O5 Pu2 Rb2 (space group No. 123) / r2SCAN meta-GGA / calculated Eg^dir: 0.50 eV / calculated SOC-corrected band gap: 0.08 eV